Calculated properties

tantalum niobium fluoride (TaNbF8) (No. 65) by optB86b-vdW → mixing enthalpy with respect to I4/mmm NbF4 and I4/mmm TaF4 -26.06 meV atom⁻¹